Calculated properties

wurtzite GaN, substitutional Sc on the Ga site neighboring substitutional Cd on the Ga site, charge 0, spin 1/2, about Cs symmetry, nucleus: N with 2 Ga at 1.89 Å, 1 Sc at 2.04 Å and 1 Cd at 2.14 Å, 3.49 Å from the atom with the most spin by HSE06 hybrid DFT => ¹⁴N isotropic hyperfine coupling constant 1.56 MHz, dipolar hyperfine coupling T of ¹⁴N (A∥ = A$_{iso}$ + 2T) 3.51 MHz, C$_{Q}$(¹⁴N) -1.38 MHz, asymmetry parameter η 0.22, net spin within the atom's Voronoi cell 0.065 electrons, atomic s spin population ρ$_{s}$ (PAW sphere) 0.001 electrons
wurtzite AlN [P6$_{3}$mc], substitutional Li on the Al site neighboring substitutional Hf on the Al site, charge 0, spin 1/2, about C1 symmetry, nucleus: N with 4 Al at 1.88 to 1.90 Å, 2.91 Å from the atom with the most spin by HSE06 hybrid DFT => ¹⁴N isotropic hyperfine coupling constant 3.01 MHz, dipolar hyperfine coupling T of ¹⁴N (A∥ = A$_{iso}$ + 2T) 2.19 MHz, net spin within the atom's Voronoi cell 0.037 electrons, atomic s spin population ρ$_{s}$ (PAW sphere) 0.002 electrons, p-orbital spin population in the atom's PAW sphere 0.028 electrons
c-BN, substitutional vanadium on the B site, charge -1, spin 3/2, about C3v symmetry, nucleus: N with 3 B at 1.50 Å and 1 V at 1.85 Å, 1.85 Å from the atom with the most spin by PBEsol on HSE06 geometries => ¹⁴N isotropic hyperfine coupling constant -0.73 MHz, dipolar hyperfine coupling T of ¹⁴N (A∥ = A$_{iso}$ + 2T) 0.58 MHz, C$_{Q}$(¹⁴N) -2.86 MHz, net spin within the atom's Voronoi cell 0.054 electrons
Si2N2O [Cmc21], Al on Si's site next to N on O's site, charge 0, spin 1, about C1 symmetry, nucleus: N with 2 Si at 1.69 Å and 1 Al at 1.79 Å, 2.89 Å from the atom with the most spin, mean of 2 alike by PBEsol on HSE06 geometries => ¹⁴N isotropic hyperfine coupling constant 3.50 MHz, dipolar hyperfine coupling T of ¹⁴N (A∥ = A$_{iso}$ + 2T) 2.17 MHz, net spin within the atom's Voronoi cell 0.085 electrons